DFT results

Formula	System	Theory	Remark	Result
low-cristobalite SiO2(101) with 4.9 NH2 per square nanometre	etch step (*O)3Si(NH2) + H2O(g) → (*O)3Si(OH) + NH3(g) (H2O replacing NH2), 1.63 nm² surface cell	r²SCAN+rVV10	not checked against measurements; the surface is metastable, as it has a lower form	adsorption energy E_ads before reaction (negative = exothermic) -0.58 eV; energy of the separated products relative to the separated reactants -0.37 eV; reaction energy E_rxn (separated reactants to separated products, best of the sites sampled) -0.58 eV; ΔE (separated reactants → adsorbed products) -0.67 eV
β-Si3N4(10-10) with a mixed termination of 4.5 NH2 nm⁻² and 4.5 NH nm⁻²	etch step (*N)3SiF + H2O(g) → (*N)2SiF(OH) + *NH (H2O breaking the Si-N back bond), 1.32 nm² surface cell	r²SCAN+rVV10	not checked against measurements	adsorption energy E_ads before reaction (negative = exothermic) -0.67 eV; reaction energy at the most favourable site found (product relative to separated reactants) -0.40 eV
H-terminated Ge(100)-(2×1) with one H per dimer atom	reaction Ge-H* + ZnEt2 → Ge-Et* + ZnHEt (ligand's swap with surface hydrogen), 1.28 nm² surface cell	rev-vdW-DF2//r²SCAN+rVV10	not checked against measurements	E_ads before reaction (negative = bound) -0.46 eV; overall reaction energy, from separated reactants to separated products -0.22 eV; E_rxn at the most stable site found (separated products vs. separated reactants) -0.27 eV; ΔE_rxn from the separated reactants to the adsorbed products, prior to desorption -0.59 eV; energy required to desorb the gaseous product 0.37 eV
Si(100)-(2×1), with one H on each dimer atom	reaction Si-H* + W(NtBu)2(NMe2)2 → Si-NMe2* + WH(NtBu)2(NMe2) (ligand's swap with surface hydrogen), 1.18 nm² cell	rev-vdW-DF2//r²SCAN+rVV10	not checked against measurements	adsorption energy E_ads of the reactant (negative = exothermic) -0.75 eV; energy of the separated products relative to the separated reactants 0.12 eV; energy of the adsorbed products relative to the separated reactants, prior to desorption -0.49 eV; ΔE_des (gaseous product) 0.60 eV
adsorbate-free Ta(110)	reaction SiCl4 → SiCl3* + Cl* (dissociative adsorption), 1.23 nm² surface cell	RPBE//r²SCAN+rVV10	not checked against measurements	E_ads before reaction (negative = bound) 0.64 eV